Calculated properties

formula & system & method & Z*(Nb), mean [e] & Z*(Hf), mean [e] & Z*(Ba), mean [e] & Z*(O), mean [e] \\
\hline
polar orthorhombic (Pca21) HfO$_{2}$ with Ba on 6.25% of the cation sites and Nb on 12.5% of the cation sites & zero pressure, one Hf$_{26}$Nb$_{4}$Ba$_{2}$O$_{64}$ SQS & r2SCAN+rVV10 & 6.15 & 5.27 & 2.88 & -2.62 \\